## Si3Ge (P-4m2) with Bi on 0.694% of the Si sites (2.5×10²⁰ cm⁻³), ordered alloy, periodic array of neutral dopants, site beside 2 Si and 2 Ge, at the undoped r2SCAN lattice, site symmetry mm2, no spin-orbit coupling
r2SCAN results
remark: the same calculation in HSE06 missed its lab check; another form is close in energy, and other methods may prefer it
electron optical mass parallel to c for the rigid-band host at equal carrier concentration: 0.328 mₑ
optical effective mass for E ⊥ c (pure host, rigid bands, equal electron count): 0.521 mₑ

## wurtzite Al0.67Sc0.33N doped with 25% Ga on the cation sites, fully relaxed, single Al20Sc16Ga12N48 SQS, single domain
r2SCAN results
remark: the same calculation in r2SCAN+rVV10 missed its lab check
piezoelectric coefficient d33: 16.3 pm/V
piezoelectric coefficient d31: -6.1 pm/V
piezoelectric coefficient d15: -2.7 pm/V
effective thin-film piezoelectric constant d33,f, clamped in plane, along c: 9.38 pm/V